Relaxed structures from a DFT study of Ru(acac)2(CO)2 adsorbed on Al-terminated RuAl(100) precovered with 1.9 CH3CH(CH2)CH3 per nm²

They can include metastable forms and reference structures, such as a clean host or a free molecule. Learned potentials proposed many of the starting structures, and made any amorphous part.

A slab (Al72C24H41O6Ru55), relaxed in rev-vdW-DF2 with the first 72 atoms held:
198
Lattice="12.6974 0 0 0 12.6974 0 0 0 35" pbc="T T F"
Al 0 0 6
Al 4.233 0 6
Al 8.465 0 6
Al 2.116 2.116 6
Al 6.349 2.116 6
Al 10.581 2.116 6
Al 0 4.233 6
Al 4.233 4.233 6
Al 8.465 4.233 6
Al 2.116 6.349 6
Al 6.349 6.349 6
Al 10.581 6.349 6
Al 0 8.465 6
Al 4.233 8.465 6
Al 8.465 8.465 6
Al 2.116 10.581 6
Al 6.349 10.581 6
Al 10.581 10.581 6
Ru 2.116 0 7.496
Ru 6.349 0 7.496
Ru 10.581 0 7.496
Ru 0 2.116 7.496
Ru 4.233 2.116 7.496
Ru 8.465 2.116 7.496
Ru 2.116 4.233 7.496
Ru 6.349 4.233 7.496
Ru 10.581 4.233 7.496
Ru 0 6.349 7.496
Ru 4.233 6.349 7.496
Ru 8.465 6.349 7.496
Ru 2.116 8.465 7.496
Ru 6.349 8.465 7.496
Ru 10.581 8.465 7.496
Ru 0 10.581 7.496
Ru 4.233 10.581 7.496
Ru 8.465 10.581 7.496
Al 0 0 8.993
Al 4.233 0 8.993
Al 8.465 0 8.993
Al 2.116 2.116 8.993
Al 6.349 2.116 8.993
Al 10.581 2.116 8.993
Al 0 4.233 8.993
Al 4.233 4.233 8.993
Al 8.465 4.233 8.993
Al 2.116 6.349 8.993
Al 6.349 6.349 8.993
Al 10.581 6.349 8.993
Al 0 8.465 8.993
Al 4.233 8.465 8.993
Al 8.465 8.465 8.993
Al 2.116 10.581 8.993
Al 6.349 10.581 8.993
Al 10.581 10.581 8.993
Ru 2.116 0 10.489
Ru 6.349 0 10.489
Ru 10.581 0 10.489
Ru 0 2.116 10.489
Ru 4.233 2.116 10.489
Ru 8.465 2.116 10.489
Ru 2.116 4.233 10.489
Ru 6.349 4.233 10.489
Ru 10.581 4.233 10.489
Ru 0 6.349 10.489
Ru 4.233 6.349 10.489
Ru 8.465 6.349 10.489
Ru 2.116 8.465 10.489
Ru 6.349 8.465 10.489
Ru 10.581 8.465 10.489
Ru 0 10.581 10.489
Ru 4.233 10.581 10.489
Ru 8.465 10.581 10.489
Al -0.001 0.007 11.958
Al 4.237 0.002 11.953
Al 8.46 0.002 11.955
Al 2.119 2.118 11.959
Al 6.349 2.123 11.983
Al 10.576 2.116 11.962
Al 0.001 4.233 11.972
Al 4.232 4.232 11.964
Al 8.466 4.231 11.965
Al 2.12 6.348 11.96
Al 6.348 6.34 11.981
Al 10.579 6.349 11.959
Al -0.001 8.457 11.961
Al 4.236 8.463 11.953
Al 8.462 8.464 11.956
Al 2.111 10.581 11.95
Al 6.35 10.582 11.963
Al 10.584 10.581 11.952
Ru 6.347 0.022 13.541
Ru 10.58 0.001 13.518
Ru 4.262 2.114 13.524
Ru 8.435 2.114 13.529
Ru 12.696 2.144 13.544
Ru 2.086 4.234 13.519
Ru 6.35 4.231 13.546
Ru 10.611 4.23 13.516
Ru 0.003 6.321 13.548
Ru 4.261 6.35 13.525
Ru 8.436 6.352 13.52
Ru 6.35 8.442 13.536
Ru 2.115 8.468 13.519
Ru 10.579 8.469 13.521
Ru 0 10.58 13.544
Ru 4.229 10.583 13.512
Ru 8.467 10.579 13.519
Ru 2.115 12.695 13.515
Al 10.556 6.341 14.747
Al 4.233 0.005 14.769
Al 8.46 0.002 14.767
Al 12.694 0.026 14.763
Al 2.142 2.123 14.751
Al 10.559 2.124 14.773
Al 4.214 4.234 14.752
Al 8.486 4.232 14.757
Al 2.141 6.343 14.762
Al 12.695 8.437 14.77
Al 4.239 8.463 14.762
Al 8.46 8.461 14.786
Al 2.121 10.584 14.774
Al 6.348 10.579 14.758
Al 10.575 10.585 14.777
Al 6.349 2.134 15.084
Al -0.001 4.225 15.082
Al 6.358 6.325 15.063
H 7.977 8.025 16.842
H 8.472 0.606 17.115
C 6.202 2.22 17.104
H 11.152 2.616 17.149
C 12.545 4.287 17.105
C 6.388 6.543 17.087
H 0.808 1.699 17.206
H 5.546 3.096 17.293
H 11.931 5.187 17.31
H 5.418 7.009 17.347
H 9.01 5.791 17.373
H 5.621 1.346 17.465
H 8.164 3.071 17.464
H 0.838 4.503 17.552
H 6.376 5.545 17.563
C 7.537 7.373 17.666
C 11.925 3.081 17.824
C 7.466 2.359 17.965
C 8.193 1.021 18.105
C 0.269 2.001 18.121
C 8.689 6.5 18.157
H 6.315 9.047 18.346
H 9.564 7.1 18.454
H 7.545 0.278 18.599
H 12.507 1.097 18.553
H 9.124 1.112 18.686
C 7.092 8.371 18.737
H 1.018 2.382 18.835
H 10.377 4.186 18.899
H 8.368 5.903 19.026
C 11.189 3.474 19.109
H 7.932 8.988 19.097
H 6.656 3.903 19.283
C 7.158 2.926 19.358
H 10.755 2.598 19.618
H 6.664 7.834 19.599
H 11.89 3.96 19.808
H 6.483 2.245 19.902
H 8.072 3.054 19.961
H 0.626 11.346 21.371
O 6.308 12.394 21.383
O 3.541 2.877 21.974
H 1.406 9.925 22.082
C 5.555 12.677 22.212
C 0.856 10.845 22.324
C 3.845 1.94 22.578
O 2.877 11.975 22.642
H 12.615 10.591 22.83
C 1.73 11.745 23.16
Ru 4.329 0.42 23.548
C 1.236 12.245 24.379
O 5.726 1.481 24.623
O 4.704 11.389 24.629
H 0.228 11.938 24.653
O 3.085 0.862 25.144
C 1.902 0.391 25.28
H 7.991 2.416 25.512
H 5.991 9.22 25.489
C 6.402 0.983 25.589
C 5.551 11.312 25.585
C 6.366 12.354 26.055
C 5.639 9.953 26.231
C 7.317 1.976 26.261
C 1.204 0.82 26.546
H 1.049 1.909 26.525
H 4.634 9.634 26.544
H 0.236 0.323 26.679
H 6.715 2.798 26.676
H 7.028 12.117 26.886
H 7.91 1.52 27.062
H 6.313 9.943 27.095
H 1.852 0.603 27.408
